First-principles data

Task: estimate the PET-OMat-S (machine-learned potential) result for Hf2VNiSi4 (Pmm2) (remark: doubtful: it relaxed to a cell whose proportions differ from the given one's by over 8%).
Answer: volume 15.0 Å³/atom

Task: estimate the r2SCAN+rVV10 result for Ni3Co3Ru (R3m, rhombohedral) (remark: doubtful: it includes the strain energy of another functional's geometry).
Answer: energy of formation 0.11 eV/atom

Task: estimate the PBEsol result for SnHgNa2Se4 (I-42m, tetragonal).
Answer: bulk modulus 27 GPa

Measurements on SrZrO3 (tetragonal perovskite, I4/mcm) at ambient pressure find a density of 5.3 g/cm³ (1173 K, theoretical density). Measurements on SrZrO3 (tetragonal, I4/mcm) at ambient pressure find a = 5.85, c = 8.295 Å (high-temperature form, above 900 C).
Task: estimate the r2SCAN result for tetragonal SZO (at a pressure of 3 GPa).
Answer: lattice constant a 5.736 Å, lattice constant c 8.331 Å, density 5.497 g/cm³ and mean distance to the nearest neighbour 2.186 Å

Q: What does PBEsol+DMFT give for Cu3Fe2Co (Pm) (at 4 GPa)?
A: The calculated band gap is 0.00 eV.

Q: What does r2SCAN give for ZnCo2Y (Pmma, orthorhombic)?
A: The energy of formation is -0.27 eV/atom.

Q: What does LDA give for Pb5Si8C (R3m, rhombohedral)?
A: The volume is 21.2 Å³/atom.

Task: estimate the LDA result for Zn5Ag (Cmmm, orthorhombic).
Answer: volume 13.4 Å³/atom

Q: What does PET-OMat-S (machine-learned potential) give for SiGe (I-4m2, tetragonal)?
A: The energy of formation is 0.35 eV/atom.

Q: What does PBEsol give for Co2Pd2SbAs (P4mm)?
A: The density of states within about 0.2 eV of the Fermi level is 0.202 states/eV per atom.

Task: estimate the SevenNet-0+D3(BJ) (machine-learned potential) result for ZnBeSiGeAs4 (C2, monoclinic) (chemically ordered, C2).
Answer: shear modulus (Hill average) 17.86 GPa, Young's modulus (Hill average) 49.05 GPa, highest zone-centre vibration of the computed cell 460.8 cm⁻¹, energy relative to the I-4 order -1.199 meV/atom, Poisson's ratio (Hill average) 0.373 and longitudinal speed of sound in a polycrystal 4.269 km/s

Q: What does PBEsol give for Ag3PtSc4 (P4/mmm, tetragonal)?
A: The lowest optical phonon at the zone centre (negative if imaginary) is 55.62 cm⁻¹.

Task: estimate the MACE-MPA-0 (machine-learned potential) result for IrGa2O6 (Pnnm).
Answer: lowest optical phonon at the zone centre (negative if imaginary) 65.21 cm⁻¹

Task: estimate the rev-vdW-DF2 result for ZrBi2Li2O4Se2 (I4/mmm, tetragonal).
Answer: energy of formation -1.80 eV/atom

Task: estimate the r2SCAN result for ZnCN2 (zinc cyanamide) (R-3m, rhombohedral).
Answer: lattice constant a 3.240 Å, lattice constant c 14.03 Å, density 4.118 g/cm³ and mean distance to the nearest neighbour 1.465 Å

Task: estimate the r2SCAN+D3(BJ) result for C12H16CdN2O8 (C2/m, monoclinic).
Answer: shortest distance from C to its first shell of neighbours 1.081 Å and longest distance from C to its first shell of neighbours 1.500 Å

Q: What does PBEsol give for K2UO4 (I4/mmm) (+3% biaxial strain in the (100) plane) (remark: without LO-TO splitting)?
A: The top optical phonon is 672 cm-1.

Experimentally, ScP (Fm-3m) has a density of 3.364 g/cm³ (X-ray).
Task: estimate the r2SCAN result for ScP (scandium phosphide) (P-6m2, hexagonal).
Answer: density 3.211 g/cm³, mean distance to the nearest neighbour 2.705 Å, lattice constant a 3.683 Å, lattice constant c 3.343 Å and shortest distance from Sc to another atom 2.705 Å

Q: What does PBEsol give for Ni4Rh5 (C2/m, monoclinic)?
A: The mean distance from the Rh site to its 12 nearest neighbours is 2.587 Å.

Task: estimate the r2SCAN result for RhIrSi2 (P21/m, monoclinic) (+1% biaxial (010) strain at constant perpendicular cell length).
Answer: mean distance to the nearest neighbour 2.419 Å, shortest distance from Ir to its first shell of neighbours 2.426 Å and longest distance from Ir to its first shell of neighbours 3.157 Å

Q: What does r2SCAN give for RuSe4 (C2/m, monoclinic)?
A: The density of states within about 0.2 eV of the Fermi level is 0.272 states/eV per atom.

Task: estimate the r2SCAN result for Sc3Cd2In (P4/mmm).
Answer: density of states within about 0.2 eV of the Fermi level 0.852 states/eV per atom, shear modulus (Hill average) 31.99 GPa, Young's modulus (Hill average) 83.89 GPa, elastic constant C11 89.54 GPa, elastic constant C12 65.06 GPa and elastic constant C13 67.47 GPa

Q: What does WC give for Pb2CSn (Ama2, orthorhombic)?
A: The density of states within about 0.2 eV of the Fermi level is 0.329 states/eV per atom.

Q: What does TASK give for Zn2CuNiSe4 (I-42m, tetragonal)?
A: The density of states within about 0.2 eV of the Fermi level is 0.671 states/eV per atom.